Si(111), with one CH3 on each top Si atom, etch step (*Si)3Si(CH3) + HF(g) + HF(g) → (*Si)2SiF(CH3) + *SiH + HF(g) (HF breaking the Si-Si back bond, with a second HF as the proton's relay), 1.15 nm² cell; rev-vdW-DF2//r2SCAN+rVV10 (remark: r2SCAN+rVV10 missed its lab check on barriers); forward barrier from the adsorbed state: 1.80 eV; energy of the transition state with respect to the infinitely separated reactants: 1.34 eV; reverse activation energy relative to the adsorbed products: 1.46 eV; ΔE_overall (maximum of later-state minus earlier-state energy, incl. desorption): 1.80 eV
amorphous SiO2 with 4.1 OH per nm², carrying the product of O-H* + Ru(dmpd)2 → O-Ru(dmpd)* + Hdmpd, reaction Ru(dmpd)* + H2 → RuH(dmpd)* + H* (with that H on an atom that held the fragment), simulation cell cross-section 1.45 nm²; HSE06-D3(BJ)//r2SCAN+rVV10 (remark: not checked against measurements; one patch of a glass that a learned potential made; the precursor's own reaction is doubtful; the slab has a lower form); activation energy Ea referenced to the adsorbed state: 0.79 eV; energy of the transition state with respect to the separated reactants: 0.22 eV; reaction energy to the adsorbed products, relative to the separated reactants: -0.09 eV
amorphous Si3N4 with 4.3 NH2 and 4.3 NH per nm², reaction Ru(dmbd)(CO)3 → RuC9H10O3(NH2)* (in which the surface's Si-N bond parts, with what it took from the surface in brackets; Ru(dmbd)(CO)3 = tricarbonyl(2,3-dimethylbutadiene)ruthenium), 1.16 nm² cell; ωB97M-V//r2SCAN+rVV10 (remark: r2SCAN+rVV10 missed its lab check on barriers; its edge-sharing tetrahedra may be unusually reactive; one patch of a glass that a learned potential made; the slab has a lower form); activation energy Ea referenced to the adsorbed state: 1.91 eV; energy of the transition state with respect to the separated reactants: 1.07 eV
H-terminated Si(001)-(2×1) apart from the reaction site, with one subsurface Ge atom directly below the reaction site, reaction SiHCl3(g) → SiHCl2* + Cl* (dissociative adsorption) at the two atoms of one dimer (bare Si and bare Si), periodic surface cell, 2.36 nm²; RPBE//r2SCAN+rVV10 (remark: r2SCAN+rVV10 missed its lab check on barriers); Ea (relative to the adsorbed state): 0.27 eV; ETS − E(separated reactants): 0.44 eV; reverse barrier: 1.95 eV; ΔE‡_overall, largest rise from any state to a subsequent one: 0.44 eV